Computed values

formula & space group & functional & result \\
\hline
tetragonal SrMg₂H₆ & P4/mmm & DFT (r2SCAN) & magnetization M 0.00 μB/atom \\
cubic CuScCr₄S₈ & F-43m & DFT (r2SCAN) & density 3.69 g/cm³; energy relative to competing phases 20 meV/atom; cohesive energy 4.41 eV/atom \\
tetragonal Y₂ThFeC₃ & P4/mmm & DFT (r2SCAN) & modulus of rigidity 62 GPa; Young's modulus of elasticity 159 GPa \\
rhombohedral Ac₄NiMn₃O₁₂ & R-3 & r2SCAN+U & volume 12.4 Å3/atom \\
triclinic Cu₂PF & P-1 & r2SCAN+rVV10 & ΔEf -0.83 eV/atom \\
cubic Co₆RhPd & Fm-3m & DFT (r2SCAN) & K0 202 GPa \\
PdCrSe3 & R-3 & r2SCAN+rVV10 & magnetization M 0.00 μB/atom \\
tetragonal Ti₄MnAl₃ (110) & P4/mmm & DFT (r2SCAN) & E_surf 1.76 J/m^2 \\
SrCu2Sn2Bi4 & P21/m & DFT (r2SCAN) & volume 28.6 Å3/atom \\
orthorhombic SrAuInO₄ & Pnna & DFT (r2SCAN) & ΔEf -1.69 eV/atom \\
triclinic ordered Sn₀.₇Ge₀.₃ & P-1 & DFT (r2SCAN) & volume 31.3 Å3/atom \\
rhombohedral Cs₇(CN)I₆ & R3 & DFT (r2SCAN) & density 4.27 g/cm³; energy relative to competing phases 28 meV/atom; cohesive energy 3.14 eV/atom \\